Relaxed structures from a DFT study of Fe on Zr's site in free-standing monolayer 1T-ZrS2

They can include metastable forms and reference structures, such as a clean host or a free molecule. Learned potentials proposed many of the starting structures, and made any amorphous part.

A slab (FeS72Zr35, net moment 2 μB), relaxed in HSE06:
108
Lattice="22.0655 0 0 -11.0328 19.1093 0 0 0 19" pbc="T T F"
S 3.661 4.23 8.039
S 7.351 4.244 8.043
S 11.033 4.244 8.045
S 14.715 4.244 8.044
S 18.406 4.229 8.039
S 0 4.251 8.044
S 9.191 7.438 8.048
S 12.876 7.438 8.048
S 1.699 0.97 8.12
S 5.489 1.044 8.054
S 9.187 1.049 8.062
S 12.88 1.049 8.063
S 16.578 1.043 8.057
S 20.365 0.97 8.12
S -1.832 7.428 8.076
S 1.833 7.428 8.076
S 5.503 7.432 8.06
S 16.564 7.432 8.06
S -3.672 10.622 8.082
S 0 10.618 8.087
S 3.673 10.622 8.083
S 7.351 10.635 8.067
S 11.033 10.631 8.056
S 14.715 10.635 8.067
S -5.519 13.813 8.09
S -1.839 13.801 8.093
S 1.84 13.801 8.093
S 5.519 13.813 8.091
S 9.201 13.851 8.08
S 12.865 13.851 8.079
S -7.366 16.979 8.087
S -3.687 16.979 8.086
S 0.001 16.977 8.085
S 3.688 16.979 8.088
S 7.366 16.979 8.09
S 11.032 17.161 8.165
Fe 0 0.001 9.5
Zr 3.634 0 9.497
Zr 7.34 0 9.499
Zr 11.033 0 9.5
Zr 14.726 0.001 9.501
Zr 18.433 0.001 9.501
Zr 1.824 3.141 9.451
Zr 20.243 3.14 9.451
Zr 5.504 3.174 9.469
Zr 9.19 3.184 9.476
Zr 12.876 3.184 9.477
Zr 16.562 3.175 9.47
Zr 0 6.348 9.512
Zr -3.667 6.356 9.494
Zr 3.668 6.356 9.494
Zr 7.351 6.367 9.476
Zr 11.033 6.371 9.473
Zr 14.715 6.368 9.476
Zr -1.837 9.548 9.515
Zr 1.838 9.548 9.515
Zr -5.516 9.555 9.5
Zr 5.517 9.555 9.5
Zr 9.196 9.561 9.485
Zr 12.87 9.562 9.484
Zr -3.682 12.743 9.523
Zr 0 12.739 9.527
Zr 3.682 12.742 9.524
Zr -7.364 12.754 9.505
Zr 7.365 12.753 9.506
Zr 11.033 12.762 9.488
Zr -5.529 15.936 9.529
Zr -1.843 15.926 9.523
Zr 1.843 15.926 9.524
Zr 5.529 15.935 9.531
Zr -9.209 15.969 9.547
Zr 9.209 15.969 9.549
S 0.001 1.949 10.835
S 3.667 2.13 10.91
S 7.345 2.131 10.912
S 11.033 2.133 10.915
S 14.721 2.131 10.913
S 18.4 2.131 10.912
S -1.832 5.258 10.92
S 1.832 5.258 10.92
S 5.514 5.297 10.909
S 9.193 5.309 10.907
S 12.873 5.309 10.907
S 16.552 5.297 10.909
S -3.682 8.475 10.933
S 0 8.479 10.943
S 3.682 8.475 10.933
S 7.36 8.488 10.917
S 11.033 8.492 10.912
S 14.706 8.488 10.917
S -5.53 11.678 10.939
S 5.531 11.677 10.94
S 9.201 11.682 10.924
S 12.866 11.682 10.924
S -9.334 18.141 10.877
S -5.545 18.066 10.943
S -1.847 18.061 10.937
S 1.847 18.061 10.938
S 5.545 18.066 10.945
S 9.335 18.14 10.879
S -1.842 11.672 10.952
S 1.842 11.672 10.952
S -7.372 14.881 10.96
S -3.682 14.866 10.955
S 0 14.866 10.955
S 3.682 14.866 10.957
S 7.373 14.88 10.961
S 11.033 14.86 10.955

A slab (FeS72Zr35, net moment 6 μB), relaxed in HSE06:
108
Lattice="22.0655 0 0 -11.0328 19.1093 0 0 0 19" pbc="T T F"
S 7.351 4.245 8.042
S 11.034 4.243 8.043
S 14.715 4.245 8.048
S 9.191 7.433 8.041
S 12.876 7.432 8.043
S 11.032 10.619 8.04
S 1.785 1.034 8.088
S 20.274 1.036 8.086
S 5.501 1.051 8.058
S 9.192 1.051 8.059
S 12.875 1.051 8.063
S 16.56 1.052 8.063
S 3.659 4.245 8.06
S 18.403 4.243 8.065
S -0.002 4.254 8.075
S -1.828 7.432 8.088
S 1.825 7.432 8.086
S 5.503 7.435 8.06
S 16.56 7.433 8.064
S -3.669 10.62 8.082
S -0.001 10.618 8.094
S 3.668 10.622 8.082
S 7.345 10.624 8.058
S 14.719 10.624 8.058
S -5.511 13.81 8.079
S -1.838 13.801 8.09
S 1.837 13.801 8.092
S 5.508 13.812 8.083
S 9.187 13.819 8.057
S 12.875 13.82 8.056
S -7.354 16.986 8.069
S -3.682 16.977 8.079
S 0 16.978 8.081
S 3.682 16.978 8.085
S 7.35 16.985 8.072
S 11.03 17.048 8.088
Fe 0.001 -0.002 9.5
Zr 3.606 0 9.501
Zr 7.329 0.001 9.494
Zr 11.033 0 9.5
Zr 14.736 0 9.503
Zr 18.459 0 9.502
Zr -1.802 3.123 9.505
Zr 1.803 3.126 9.502
Zr 5.495 3.174 9.467
Zr 9.187 3.181 9.474
Zr 12.878 3.18 9.478
Zr 16.57 3.174 9.475
Zr -3.664 6.347 9.504
Zr 0 6.346 9.541
Zr 3.665 6.348 9.501
Zr 7.348 6.367 9.473
Zr 11.033 6.37 9.47
Zr 14.718 6.367 9.48
Zr -1.84 9.547 9.526
Zr 1.84 9.547 9.525
Zr -5.516 9.554 9.5
Zr 5.516 9.555 9.499
Zr 9.193 9.562 9.473
Zr 12.872 9.563 9.473
Zr -3.685 12.743 9.52
Zr 0 12.739 9.529
Zr 3.685 12.742 9.524
Zr -7.368 12.761 9.494
Zr 7.368 12.76 9.495
Zr 11.032 12.763 9.463
Zr -5.538 15.937 9.527
Zr -1.846 15.929 9.521
Zr 1.845 15.929 9.524
Zr 5.536 15.935 9.536
Zr -9.23 15.985 9.499
Zr 9.226 15.985 9.502
S 0.003 2.063 10.917
S 3.682 2.124 10.93
S 7.352 2.13 10.914
S 11.032 2.132 10.918
S 14.714 2.131 10.921
S 18.387 2.122 10.934
S -1.844 5.292 10.946
S 1.847 5.291 10.944
S 5.524 5.3 10.916
S 9.195 5.308 10.905
S 12.87 5.308 10.909
S 16.544 5.3 10.922
S -3.686 8.486 10.941
S 3.687 8.485 10.939
S 7.365 8.487 10.915
S 11.033 8.492 10.905
S 14.701 8.489 10.918
S -5.528 11.676 10.936
S 5.529 11.674 10.937
S 9.205 11.676 10.913
S 12.862 11.677 10.912
S -7.37 14.865 10.937
S 7.373 14.863 10.941
S 11.034 14.856 10.928
S -9.24 18.073 10.919
S -5.526 18.058 10.937
S -1.844 18.058 10.936
S 1.841 18.058 10.94
S 5.528 18.059 10.943
S 9.245 18.074 10.916
S 0.001 8.492 10.96
S -1.843 11.677 10.956
S 1.843 11.676 10.957
S -3.681 14.864 10.953
S -0.001 14.867 10.956
S 3.68 14.863 10.957

A slab (FeS72Zr35, net moment 4 μB), relaxed in HSE06:
108
Lattice="22.0655 0 0 -11.0328 19.1093 0 0 0 19" pbc="T T F"
S 1.792 1.034 7.95
S 5.557 1.068 7.968
S -0.045 4.245 8.012
S 3.703 4.274 7.97
S 7.382 4.259 8.02
S -7.377 16.943 8.009
S 9.207 1.052 8.057
S 12.892 1.051 8.092
S 11.054 4.246 8.061
S 14.729 4.232 8.085
S 18.402 4.207 8.078
S -1.843 7.424 8.068
S 1.835 7.435 8.054
S 5.517 7.445 8.053
S 9.207 7.446 8.058
S 12.883 7.436 8.07
S 16.561 7.423 8.073
S -3.677 10.615 8.075
S -0.002 10.618 8.079
S 3.677 10.629 8.087
S 7.359 10.638 8.086
S 11.032 10.637 8.083
S 14.711 10.628 8.072
S -5.524 13.799 8.067
S -1.837 13.798 8.08
S 1.844 13.804 8.108
S 5.518 13.823 8.128
S 12.845 13.83 8.076
S 9.191 13.881 8.149
S -3.673 16.981 8.057
S 0.012 16.979 8.091
S 3.697 16.976 8.131
S 20.331 0.94 8.192
S 16.613 1.017 8.15
S 7.371 16.99 8.207
S 10.985 17.14 8.197
Zr 3.66 0.04 9.294
Zr 1.86 3.139 9.306
Zr 5.522 3.191 9.42
Zr 11.035 0 9.512
Zr 14.722 0.002 9.539
Zr -1.809 3.136 9.502
Zr 9.199 3.184 9.472
Zr 12.881 3.185 9.513
Zr 16.568 3.168 9.525
Zr -3.665 6.35 9.502
Zr 0.009 6.343 9.486
Zr 3.67 6.362 9.477
Zr 7.359 6.374 9.469
Zr 11.039 6.371 9.492
Zr 14.721 6.366 9.503
Zr -1.84 9.543 9.507
Zr 1.834 9.547 9.503
Zr -5.515 9.553 9.503
Zr 5.517 9.553 9.505
Zr 9.201 9.56 9.509
Zr 12.875 9.564 9.502
Zr -3.686 12.742 9.506
Zr -0.003 12.735 9.523
Zr 3.677 12.735 9.546
Zr 7.363 12.745 9.53
Zr -7.364 12.756 9.502
Zr 11.025 12.762 9.523
Zr -5.533 15.943 9.483
Zr -1.847 15.921 9.506
Zr 1.835 15.923 9.548
Zr -9.218 15.965 9.5
Fe -11.032 19.107 9.508
Zr -3.683 19.106 9.482
Zr 5.511 15.923 9.591
Zr 9.172 15.964 9.705
Zr 7.383 19.074 9.693
S 0.056 1.974 10.813
S 3.665 2.11 10.797
S -9.301 18.167 10.805
S 7.335 2.133 10.886
S 11.023 2.131 10.931
S 1.845 5.227 10.858
S -1.812 5.275 10.928
S 5.516 5.284 10.884
S 9.19 5.306 10.91
S 12.874 5.313 10.935
S 16.56 5.309 10.941
S -3.677 8.478 10.934
S 0.002 8.469 10.927
S 3.677 8.469 10.924
S 7.357 8.48 10.926
S 11.038 8.492 10.933
S 14.713 8.494 10.934
S -5.528 11.684 10.933
S -1.851 11.67 10.941
S 12.879 11.685 10.939
S -7.367 14.902 10.928
S -3.698 14.874 10.927
S -5.589 18.091 10.857
S -1.861 18.056 10.929
S 14.712 2.13 10.959
S 18.414 2.161 10.993
S 1.829 11.66 10.955
S 5.521 11.663 10.959
S 9.2 11.674 10.955
S 3.657 14.849 10.995
S 7.336 14.835 11.04
S -0.019 14.86 10.957
S 11.082 14.863 10.993
S 5.487 18.042 11.039
S 1.829 18.055 10.964
S 9.245 18.077 11.05

A slab (FeS72Zr35, charge -1, net moment 5 μB), relaxed in r2SCAN+rVV10:
108
Lattice="22.0701 0 0 -11.035 19.1132 0 0 0 19" pbc="T T F"
S 5.507 1.049 8.043
S 16.563 1.049 8.05
S 3.664 4.245 8.04
S 7.359 4.249 8.038
S 11.036 4.246 8.048
S 14.713 4.247 8.042
S 18.406 4.243 8.044
S -0.001 4.251 8.049
S 9.195 7.436 8.049
S 12.876 7.436 8.049
S 11.035 10.62 8.048
S 1.782 1.028 8.069
S 20.286 1.027 8.075
S 9.195 1.053 8.056
S 12.877 1.052 8.059
S -1.831 7.434 8.066
S 1.83 7.435 8.065
S 5.511 7.438 8.055
S 16.56 7.436 8.055
S -3.673 10.624 8.069
S 0 10.621 8.075
S 3.674 10.624 8.071
S 7.352 10.626 8.062
S 14.718 10.626 8.06
S -5.514 13.812 8.074
S -1.838 13.805 8.079
S 1.84 13.805 8.081
S 5.514 13.813 8.078
S 9.192 13.818 8.056
S 12.877 13.819 8.054
S -7.354 16.985 8.058
S -3.683 16.98 8.072
S 0.001 16.982 8.074
S 3.684 16.981 8.077
S 7.353 16.985 8.063
S 11.034 17.052 8.079
Zr 3.604 0 9.489
Zr 7.329 0.001 9.495
Zr 11.035 0 9.502
Zr 14.741 0.001 9.503
Zr 18.464 0.001 9.495
Zr -1.802 3.121 9.489
Zr 1.801 3.121 9.484
Zr 5.494 3.173 9.456
Zr 9.188 3.181 9.483
Zr 12.881 3.18 9.486
Zr 16.574 3.174 9.463
Zr -3.664 6.347 9.492
Zr 0.001 6.345 9.52
Zr 3.665 6.347 9.491
Zr 7.348 6.367 9.484
Zr 11.035 6.371 9.486
Zr 14.722 6.368 9.485
Zr -1.84 9.547 9.512
Zr 1.84 9.548 9.512
Zr -5.517 9.557 9.499
Zr 5.517 9.557 9.502
Zr 9.195 9.565 9.49
Zr 12.875 9.566 9.49
Zr -3.687 12.746 9.517
Zr 0 12.742 9.52
Zr 3.686 12.745 9.52
Zr -7.37 12.766 9.502
Zr 7.371 12.766 9.504
Zr 11.034 12.767 9.473
Zr -5.54 15.942 9.529
Zr -1.847 15.933 9.519
Zr 1.846 15.933 9.521
Zr 5.538 15.94 9.535
Zr 9.23 15.992 9.501
Zr 12.836 15.989 9.497
Fe -11.035 19.11 9.49
S 0.002 2.06 10.904
S 3.68 2.126 10.923
S 7.348 2.132 10.921
S 11.034 2.132 10.931
S 14.721 2.133 10.926
S 18.391 2.127 10.93
S -1.842 5.292 10.937
S 1.842 5.292 10.935
S 5.519 5.298 10.919
S 9.195 5.308 10.924
S 12.875 5.309 10.926
S 16.551 5.3 10.923
S -3.683 8.486 10.939
S 3.683 8.484 10.939
S 7.362 8.49 10.933
S 11.035 8.494 10.929
S 14.709 8.491 10.932
S -5.527 11.678 10.944
S 5.527 11.678 10.946
S 9.206 11.682 10.932
S 12.865 11.682 10.931
S -7.373 14.873 10.947
S 11.036 14.865 10.938
S -9.253 18.088 10.908
S -5.532 18.065 10.941
S -1.845 18.062 10.943
S 1.843 18.061 10.946
S 5.531 18.065 10.948
S 9.254 18.086 10.912
S 0 8.49 10.951
S -1.842 11.677 10.954
S 1.841 11.677 10.955
S -3.681 14.867 10.958
S -0.001 14.868 10.957
S 3.68 14.867 10.962
S 7.374 14.872 10.95

A slab (FeS72Zr35, charge -1, net moment 3 μB), relaxed in r2SCAN+rVV10:
108
Lattice="22.0701 0 0 -11.035 19.1132 0 0 0 19" pbc="T T F"
S 1.853 1.073 7.868
S 3.705 4.287 7.946
S 9.212 1.049 8.034
S 5.56 1.063 7.952
S 11.058 4.249 8.032
S -0.049 4.254 7.99
S 7.385 4.264 7.988
S 1.829 7.443 8.044
S 12.888 7.442 8.046
S 5.516 7.455 8.033
S 9.208 7.453 8.033
S -7.382 16.945 8.001
S -3.679 16.976 8.048
S 12.896 1.047 8.073
S 16.617 1.01 8.14
S 14.734 4.234 8.06
S 18.407 4.212 8.063
S -1.842 7.431 8.061
S 16.568 7.43 8.059
S -3.676 10.622 8.071
S -0.005 10.623 8.078
S 3.673 10.636 8.081
S 7.355 10.645 8.075
S 11.033 10.644 8.064
S 14.717 10.636 8.062
S -5.523 13.806 8.066
S -1.84 13.8 8.08
S 1.841 13.807 8.107
S 5.513 13.831 8.13
S 12.849 13.839 8.073
S 9.184 13.886 8.146
S 0.01 16.976 8.082
S 3.699 16.971 8.129
S 20.33 0.934 8.187
S 7.372 16.993 8.211
S 10.972 17.144 8.202
Zr 3.598 0.042 9.289
Zr 1.842 3.11 9.279
Zr 5.511 3.18 9.385
Zr 9.197 3.181 9.446
Zr 7.354 6.373 9.448
Fe 0 0.001 9.5
Zr 11.035 0 9.501
Zr 14.742 0.003 9.533
Zr -1.784 3.088 9.491
Zr 12.888 3.182 9.492
Zr 16.586 3.158 9.502
Zr -3.657 6.334 9.499
Zr 0.006 6.33 9.492
Zr 3.664 6.352 9.466
Zr 11.041 6.374 9.47
Zr 14.729 6.366 9.486
Zr -1.843 9.541 9.515
Zr 1.833 9.545 9.506
Zr -5.517 9.557 9.501
Zr 5.517 9.557 9.501
Zr 9.201 9.569 9.496
Zr 12.878 9.573 9.487
Zr -3.695 12.749 9.516
Zr -0.006 12.74 9.532
Zr -7.378 12.779 9.503
Zr 7.371 12.761 9.535
Zr 11.029 12.783 9.51
Zr -1.855 15.932 9.51
Zr -9.251 16.023 9.512
Zr -5.553 15.958 9.499
Zr -3.708 19.111 9.468
Zr 3.68 12.741 9.553
Zr 1.837 15.933 9.555
Zr 5.522 15.934 9.616
Zr 9.19 16.003 9.723
Zr 7.435 19.073 9.712
S 0.063 1.972 10.802
S 3.663 2.121 10.79
S -9.296 18.182 10.814
S 7.335 2.143 10.873
S 11.024 2.138 10.92
S 1.85 5.229 10.855
S -1.815 5.276 10.929
S 5.521 5.284 10.871
S 9.193 5.307 10.894
S 12.875 5.314 10.922
S 16.558 5.307 10.936
S -3.683 8.479 10.94
S 0.002 8.47 10.938
S 3.68 8.469 10.927
S 7.361 8.478 10.921
S 11.04 8.491 10.924
S 14.711 8.492 10.931
S -5.534 11.684 10.942
S 12.876 11.683 10.941
S -7.373 14.902 10.939
S -3.7 14.88 10.942
S -5.583 18.104 10.861
S -1.861 18.068 10.928
S 14.714 2.138 10.954
S 18.417 2.169 11
S -1.854 11.672 10.956
S 1.827 11.661 10.968
S 5.519 11.66 10.968
S 9.205 11.672 10.958
S 3.65 14.85 11.013
S -0.023 14.866 10.97
S 11.083 14.86 11.011
S 1.823 18.065 10.967
S 5.474 18.051 11.05
S 7.33 14.827 11.056
S 9.181 18.042 11.132

A slab (FeS72Zr35, charge -1, net moment 5 μB), relaxed in HSE06:
108
Lattice="22.0655 0 0 -11.0328 19.1093 0 0 0 19" pbc="T T F"
S 7.351 4.244 8.041
S 11.033 4.242 8.039
S 14.715 4.244 8.042
S 9.19 7.433 8.039
S 12.875 7.433 8.039
S 11.033 10.62 8.04
S 1.789 1.033 8.089
S 5.505 1.05 8.06
S 9.192 1.048 8.06
S 12.873 1.049 8.061
S 20.277 1.033 8.087
S 16.56 1.05 8.06
S 3.662 4.242 8.06
S 18.403 4.243 8.06
S 0.001 4.253 8.074
S -1.827 7.434 8.087
S 1.826 7.434 8.086
S 5.504 7.436 8.059
S 16.561 7.436 8.061
S -3.668 10.622 8.086
S 0 10.618 8.098
S 3.668 10.622 8.085
S 7.345 10.625 8.059
S 14.721 10.625 8.061
S -5.508 13.809 8.087
S -1.837 13.8 8.098
S 1.837 13.8 8.097
S 5.508 13.81 8.085
S 9.189 13.816 8.059
S 12.877 13.817 8.06
S -7.35 16.983 8.073
S -3.681 16.975 8.086
S 0 16.976 8.085
S 3.681 16.975 8.085
S 7.35 16.983 8.072
S 11.033 17.044 8.087
Zr 3.606 -0.001 9.502
Zr 7.329 0 9.499
Zr 11.033 0 9.502
Zr 14.737 0 9.499
Zr 18.46 0.001 9.5
Zr -1.802 3.121 9.502
Zr 1.801 3.122 9.503
Zr 5.494 3.172 9.469
Zr 9.187 3.18 9.472
Zr 12.878 3.18 9.472
Zr 16.571 3.173 9.469
Zr -3.664 6.346 9.499
Zr 0 6.345 9.539
Zr 3.664 6.347 9.498
Zr 7.347 6.366 9.471
Zr 11.033 6.37 9.466
Zr 14.718 6.367 9.472
Zr -1.84 9.546 9.528
Zr 1.84 9.546 9.528
Zr -5.516 9.554 9.502
Zr 5.516 9.554 9.5
Zr 9.193 9.562 9.471
Zr 12.873 9.564 9.472
Zr -3.686 12.743 9.529
Zr 0 12.739 9.535
Zr 3.685 12.743 9.527
Zr -7.368 12.762 9.5
Zr 7.369 12.762 9.497
Zr 11.032 12.764 9.466
Zr -5.538 15.937 9.535
Zr -1.846 15.929 9.528
Zr 1.845 15.93 9.526
Zr 5.536 15.937 9.536
Zr -9.231 15.986 9.502
Zr 9.227 15.988 9.502
Fe -11.031 19.107 9.5
S 0 2.069 10.918
S 3.682 2.125 10.931
S 7.353 2.133 10.915
S 11.033 2.135 10.915
S 14.712 2.133 10.915
S 18.384 2.125 10.93
S -1.846 5.294 10.943
S 1.846 5.294 10.943
S 5.524 5.302 10.914
S 9.195 5.309 10.902
S 12.87 5.309 10.902
S 16.542 5.302 10.915
S -3.687 8.484 10.94
S 3.688 8.484 10.939
S 7.365 8.487 10.914
S 11.032 8.491 10.902
S 14.7 8.487 10.915
S -5.529 11.674 10.941
S 5.529 11.674 10.939
S 9.204 11.675 10.913
S 12.861 11.674 10.914
S -7.371 14.865 10.942
S 7.372 14.865 10.941
S 11.032 14.857 10.929
S -9.243 18.075 10.917
S -5.526 18.06 10.942
S -1.842 18.06 10.94
S 1.842 18.06 10.939
S 5.526 18.061 10.941
S 9.241 18.075 10.915
S 0 8.491 10.961
S -1.842 11.676 10.961
S 1.843 11.676 10.96
S -3.68 14.865 10.96
S 0 14.868 10.96
S 3.68 14.864 10.959

A slab (FeS72Zr35, charge -2, net moment 4 μB), relaxed in r2SCAN+rVV10:
108
Lattice="22.0701 0 0 -11.035 19.1132 0 0 0 19" pbc="T T F"
S 5.51 1.043 8.045
S 9.194 1.044 8.05
S 12.876 1.044 8.05
S 16.559 1.043 8.044
S 1.826 1.059 8.035
S 20.242 1.058 8.027
S 7.356 4.247 8.019
S 11.035 4.242 8.021
S 14.714 4.247 8.018
S 0 4.272 8.03
S 3.673 4.26 8.027
S 18.398 4.26 8.026
S 5.507 7.444 8.046
S 9.192 7.437 8.026
S 12.878 7.437 8.026
S 16.563 7.444 8.046
S 11.035 10.623 8.036
S -1.829 7.446 8.071
S 1.829 7.446 8.071
S -3.669 10.63 8.08
S 0 10.628 8.093
S 3.669 10.63 8.08
S 7.347 10.628 8.056
S 14.723 10.629 8.056
S -5.51 13.816 8.092
S -1.838 13.806 8.101
S 1.837 13.806 8.101
S 5.51 13.816 8.091
S 9.189 13.818 8.069
S 12.881 13.821 8.07
S -7.362 16.975 8.079
S -3.687 16.971 8.088
S 0 16.973 8.084
S 3.686 16.971 8.087
S 7.361 16.975 8.077
S 11.033 17.025 8.105
Zr 5.482 3.159 9.44
Zr 16.587 3.161 9.439
Zr 7.305 0.001 9.499
Zr 11.036 0 9.5
Zr 14.766 0 9.5
Zr 18.531 0.002 9.498
Fe 22.066 0.001 9.5
Zr 1.792 3.099 9.456
Zr 20.278 3.098 9.455
Zr 9.184 3.173 9.458
Zr 12.886 3.173 9.459
Zr -3.659 6.339 9.491
Zr 0 6.337 9.528
Zr 3.66 6.339 9.491
Zr 7.344 6.362 9.463
Zr 11.035 6.368 9.456
Zr 14.726 6.363 9.462
Zr -1.841 9.546 9.527
Zr 1.84 9.547 9.528
Zr -5.518 9.557 9.5
Zr 5.517 9.557 9.5
Zr 9.194 9.566 9.472
Zr 12.876 9.568 9.472
Zr 0 12.746 9.544
Zr -7.376 12.776 9.509
Zr -3.691 12.751 9.538
Zr 3.691 12.751 9.537
Zr 7.375 12.774 9.509
Zr 11.035 12.777 9.472
Zr -1.851 15.941 9.541
Zr 1.851 15.941 9.542
Zr -9.244 16.016 9.546
Zr 9.242 16.014 9.543
Zr -7.496 19.111 9.501
Zr -5.552 15.954 9.561
Zr 5.552 15.953 9.56
S 0.002 2.088 10.895
S 3.674 2.139 10.923
S 7.349 2.142 10.913
S 11.035 2.14 10.916
S 14.722 2.143 10.912
S 18.397 2.138 10.921
S -1.846 5.293 10.93
S 1.846 5.296 10.931
S 5.525 5.298 10.909
S 9.198 5.308 10.899
S 12.873 5.308 10.899
S 16.545 5.298 10.908
S -3.688 8.485 10.944
S 3.688 8.485 10.944
S 7.366 8.484 10.92
S 11.035 8.486 10.907
S 14.704 8.484 10.92
S 9.206 11.668 10.929
S 12.864 11.668 10.929
S -1.841 18.07 10.95
S 0 8.491 10.964
S -5.528 11.67 10.954
S -1.843 11.676 10.974
S 1.843 11.677 10.974
S 5.528 11.67 10.954
S 11.035 14.841 10.97
S -7.362 14.854 10.974
S -3.679 14.867 10.982
S 0 14.872 10.979
S 3.679 14.867 10.981
S 7.362 14.853 10.973
S -9.208 18.057 10.972
S -5.524 18.071 10.956
S 1.841 18.07 10.95
S 5.525 18.071 10.955
S 9.208 18.054 10.965

A slab (FeS72Zr35, charge -2, net moment 4 μB), relaxed in HSE06:
108
Lattice="22.0655 0 0 -11.0328 19.1093 0 0 0 19" pbc="T T F"
S 1.87 1.074 8.027
S 20.196 1.075 8.026
S 7.358 4.248 8.029
S 11.033 4.243 8.031
S 14.708 4.248 8.029
S 0 4.272 8.039
S 3.68 4.265 8.037
S 18.387 4.265 8.037
S 9.192 7.436 8.035
S 12.875 7.436 8.036
S 11.034 10.619 8.044
S 5.521 1.045 8.055
S 9.196 1.046 8.058
S 12.87 1.046 8.058
S 16.546 1.046 8.054
S -1.829 7.445 8.079
S 1.829 7.444 8.078
S 5.508 7.442 8.054
S 16.558 7.443 8.056
S -3.668 10.627 8.089
S 0 10.624 8.1
S 3.668 10.626 8.086
S 7.345 10.624 8.062
S 14.721 10.624 8.065
S -5.506 13.81 8.098
S -1.837 13.801 8.107
S 1.836 13.801 8.105
S 5.506 13.81 8.095
S 9.186 13.81 8.077
S 12.881 13.81 8.078
S -7.355 16.969 8.086
S -3.681 16.967 8.093
S 0 16.97 8.09
S 3.681 16.968 8.091
S 7.356 16.97 8.085
S 11.032 16.986 8.1
Zr 5.486 3.162 9.445
Zr 16.58 3.163 9.444
Fe -0.002 0 9.5
Zr 3.549 -0.001 9.501
Zr 7.309 0 9.5
Zr 11.033 0 9.501
Zr 14.758 0 9.5
Zr 18.518 0.001 9.5
Zr 1.793 3.098 9.455
Zr 20.273 3.098 9.457
Zr 9.184 3.175 9.462
Zr 12.882 3.174 9.462
Zr -3.659 6.338 9.494
Zr 0.001 6.337 9.53
Zr 3.659 6.338 9.493
Zr 7.343 6.363 9.465
Zr 11.033 6.368 9.46
Zr 14.723 6.364 9.466
Zr -1.84 9.544 9.53
Zr 1.841 9.544 9.529
Zr -5.516 9.555 9.503
Zr 5.517 9.554 9.5
Zr 9.192 9.565 9.473
Zr 12.874 9.566 9.474
Zr -3.69 12.746 9.538
Zr 0 12.742 9.542
Zr 3.69 12.746 9.536
Zr -7.374 12.772 9.51
Zr 7.374 12.771 9.507
Zr 11.033 12.772 9.472
Zr -1.848 15.935 9.54
Zr 1.849 15.935 9.539
Zr -9.24 16.011 9.544
Zr 9.24 16.011 9.545
Zr -5.546 15.947 9.558
Zr 5.547 15.947 9.555
S 0.001 2.122 10.9
S 3.678 2.141 10.916
S 7.352 2.142 10.909
S 11.033 2.139 10.911
S 14.715 2.142 10.908
S 18.389 2.14 10.916
S -1.847 5.298 10.924
S 1.848 5.299 10.924
S 5.527 5.299 10.905
S 9.196 5.308 10.896
S 12.87 5.308 10.896
S 16.539 5.298 10.906
S -3.687 8.485 10.94
S 3.689 8.486 10.938
S 7.365 8.483 10.914
S 11.033 8.486 10.903
S 14.701 8.483 10.916
S -5.524 11.667 10.949
S 5.525 11.667 10.945
S 9.204 11.665 10.923
S 12.862 11.665 10.924
S -5.512 18.065 10.947
S -1.837 18.064 10.943
S 1.838 18.064 10.942
S 5.513 18.064 10.945
S 0.001 8.49 10.959
S -1.841 11.674 10.968
S 1.842 11.674 10.966
S -7.354 14.846 10.965
S 7.353 14.845 10.963
S 11.033 14.837 10.962
S -3.675 14.862 10.974
S 0.001 14.867 10.971
S 3.676 14.862 10.971
S -9.165 18.036 10.974
S 9.164 18.035 10.973
